Simulation summary

Task: estimate the DFT (PBE) result for a (110)-oriented surface of cubic NiPdSi (F4̄3m) (7.8-Å-thick slab).
Answer: density of states within about 0.2 eV of the Fermi level 0.614 states/eV per atom

Task: estimate the DFT (PBE) result for monoclinic IrPtGeSi (P2₁/m).
Answer: density of states within about 0.2 eV of the Fermi level 0.156 states/eV per atom

Task: estimate the DFT (PBE) result for Nb2WMo2 (I4/mmm).
Answer: density of states within about 0.2 eV of the Fermi level 0.538 states/eV per atom, shear modulus (Hill average) 94.56 GPa, Young's modulus (Hill average) 249.6 GPa, elastic constant C11 401.8 GPa, elastic constant C12 152.4 GPa and elastic constant C13 144.8 GPa

Task: estimate the DFT (PBEsol) result for orthorhombic FeNi₂ (Pmmm).
Answer: density of states within about 0.2 eV of the Fermi level 1.016 states/eV per atom, spin polarisation near the Fermi level -64.54 % and largest spin moment on one atom 2.602 μB

Task: estimate the DFT (PBEsol) result for a (100)-oriented surface of tetragonal Ti₄CN (I4̄m2) (4.2-Å-thick slab).
Answer: density of states within about 0.2 eV of the Fermi level 0.804 states/eV per atom

Task: estimate the DFT (PBE) result for a (110)-oriented surface of tetragonal HfNbC₂ (P4/mmm) (6.9-Å-thick slab).
Answer: density of states within about 0.2 eV of the Fermi level 0.271 states/eV per atom

Task: estimate the DFT-LDA result for tetragonal gallium(III) antimonide (I4̄m2).
Answer: density of states within about 0.2 eV of the Fermi level 0.375 states/eV per atom and mean Fermi velocity 12.43 10⁵ m/s

Task: estimate the optB88-vdW result for a (010)-oriented surface of orthorhombic TaIrSi (Pnma) (5.7-Å-thick slab).
Answer: density of states within about 0.2 eV of the Fermi level 0.668 states/eV per atom

Q: What does DFT (PBE) give for tetragonal yttrium nickel borocarbide (I4/mmm)?
A: The density of states within about 0.2 eV of the Fermi level is 0.494 states/eV per atom.

Task: estimate the DFT (PBE) result for the (010) surface of GdScSi2 (Amm2) (6.3 Å film) (remark: doubtful).
Answer: density of states within about 0.2 eV of the Fermi level 0.961 states/eV per atom and spin polarisation near the Fermi level -19.06 %

Task: estimate the optB88-vdW result for a sheet of PdPtSTe (R3m) (2 layers).
Answer: density of states within about 0.2 eV of the Fermi level 0.593 states/eV per atom

Q: What does optB88-vdW give for a (010)-oriented surface of orthorhombic TiNb₂CN₂ (Imm2) (8.7-Å-thick slab)?
A: The density of states within about 0.2 eV of the Fermi level is 0.470 states/eV per atom.